First-principles data

crystal	space group	case	theory	remark	result
Ga dangling bond with N_3 back-bonding and an added H, near the Si$_3$N$_4$/GaN interface on the polar faces	-	0.6 Å into the GaN from interface 1, the Ga face, (0001), of GaN against Si3N4	HSE06	one site in one model; a lower structure may be missing; a form with H as a separate proton is probably lower; not checked against measurements	H binding energy at fixed charge state q = 0 (free-atom reference, positive = bound) 3.32 eV; energy gain upon attaching an isolated hydrogen atom with the electron chemical potential at the VBM of GaN 0.77 eV
excess Rh atom in non-crystalline Y$_2$Si$_2$O$_7$	-	charge 0, mean over cells	r²SCAN	a learned potential made the glass	Bader charge of Rh in the initial state of the migration -0.03 e; total magnetization at the starting point of the migration path 1 μB; first-neighbor distance of Rh at the starting point of the migration path 2.09 Å; network deformation energy of the glass in the initial configuration of the diffusion hop 2.21 eV
sinoite (disilicon dinitride oxide)	-	P-Al pair (P$_\text{Si}$–Al$_\text{Si}$), charge 0, C1 symmetry	RPBE at r2SCAN's lattice	-	P–O bond length at the defect 1.535 Å
crystalline InGaZnO$_4$ (R3m) containing 4.9×10²⁰ cm⁻³ of substitutional Ti on 4% of the In positions	-	crystal with Ga and Zn in separate layers, periodic array of neutral dopants, at the undoped r2SCAN lattice, no spin-orbit coupling	r²SCAN	not checked against measurements	v$_{doped}$/v$_{undoped}$ (band velocity at the Fermi surface, supercell folding corrected) 0.78; band-unfolding weight on the Fermi surface 74 %; proportion of the band's wavefunction weight on Ti sites at E = E$_F$ 17 %; Fermi-surface band character from the original atom on the dopant site, before substitution 1.2 %
Si2Cl6 adsorbed on bare GaAs(110)	-	coverage 0.74 per nm², intact	r2SCAN+rVV10	at best metastable, as a reacted form is lower in r2SCAN+rVV10	E$_{def}$,surf 0.02 eV; deformation energy of the adsorbate 0.12 eV; E$_{int}$ between the deformed adsorbate and surface -0.75 eV; E$_{ads}$,nl (nonlocal dispersion part of the adsorption energy) -0.47 eV
bare Mo(110)	-	band of the antisymmetric stretch of H bonded to Mo and Si (mixed with the symmetric stretch of H bonded to Mo and Si; 2 modes per cell) at the reacting site after the step SiH3(NiPr2) → SiH3* + NiPr2*, 1.1 nm² cell	PBEsol	not checked against measurements; the product may have lower forms	infrared band strength per cell for out-of-plane polarisation 0.3 km/mol
an extra Ca atom in amorphous Zn2SiO4	-	charge +2, mean over cells' lowest sites	r²SCAN	this method missed its lab check; a learned potential made the glass	nearest-neighbour distance from Ca 2.29 Å
In-Zn-O in the amorphous phase (In:Zn at. ratio 1:3)	-	O atom (bonded to 3 Zn at 1.87 to 1.91 Å), defect-free, quenched sample 7	LAK on r2SCAN geometries	such values missed their lab check; a learned potential made the glass	¹⁷O C_Q 3.91 MHz
polar orthorhombic (Pca21) ZrO$_2$ with Sn on 6.25% of the cation sites	-	(111) film at +2% biaxial strain, one quasi-random Zr30Sn2O64 cell, uniform polarization reversal with oxygen crossing the cation planes, through Pbcm	PBEsol	not checked against measurements	activation barrier for ferroelectric switching 158.6 meV per formula unit; energy of the switched state relative to the initial state, with the dopant sites unchanged 5.3 meV per formula unit; spontaneous polarisation along c, taken as half the switched charge 73.4 μC cm⁻²
C	Fd-3m	interstitial B, neutral, 1 unpaired electron	HSE06 (partly with r2SCAN force constants) + T-matrix	not checked against measurements; leaves out scattering by the defect's spin or reorientation; from a small supercell, whose images affect the defect strongly	lowest resonant phonon-scattering frequency, sharp or broad, from the scattering phase shifts 10 THz
silicon impurity diffusion along the Σ7 [$\bar{1}$11](321) STGB of FCC rhodium	-	-	r²SCAN	this method missed its lab check	activation energy for diffusion along [$\bar{1}$11] (including any defect formation energy) 2.13 eV; activation energy for diffusion along [1$\bar{4}$5] (including any defect formation energy) 2.27 eV
H-terminated Ge(100)-(2×1) (one H per dimer atom)	-	band of the Ge-H stretch of GeH bonded to three Ge (one mode per cell) at the reacting site before the step Ge-H* + Hf(NEtMe)4 → Ge-NEtMe* + HfH(NEtMe)3, 1.3 nm² cell	rev-vdW-DF2	-	d$_{avg}$ of the bonds involved in the stretching mode 1.557 Å